* Sc4Ru3Si, (110) film, thickness t ≈ 9 Å (ordered-cell indices), Ir substitution at the outermost Ru sites: HSE03 calculated VBM–CBM gap 0.0 eV
* ordered Cs0.5Rb0.5YSe2 (P-6m2), neutral vacant Se site (site 2 of 2), calculated in a cell of 32 atoms: DFT (r2SCAN) mean radial displacement of the defect's first coordination shell (positive outward) -0.003 angstrom, maximum host-atom displacement 0.029 angstrom
* Pd3NiSe4 (P42/m), neutral Se vacancy, 32-atom cell, from the pure elements: DFT (r2SCAN) defect formation energy 3.1 eV
* LiSrBi (P4/nmm), (100) surface, 9.6 Å film: PBEsol+D3 calculated VBM–CBM gap 0.3 eV
* Hf2S3 (C2/m), (010) surface, 10.6 Å film: DFT (r2SCAN) E_vac − EF 3.9 eV
* Cs3PtH5 (P4/mbm): hybrid DFT (HSE06) calculated widest gap in the density of states around EF 3.111 eV, calculated gap between the highest occupied and lowest unoccupied levels 3.111 eV
* CaAuAl (Pnma), neutral Al antisite on the Ca site, calculated in a cell of 24 atoms: optB88-vdW D(E) averaged from about 0.4 eV below to about 0.4 eV above EF 0.440 states/eV per atom
* Ti4RuAlN2 (P-6m2): optPBE-vdW D(E) averaged from about 0.2 eV below to about 0.2 eV above EF 0.604 states/eV per atom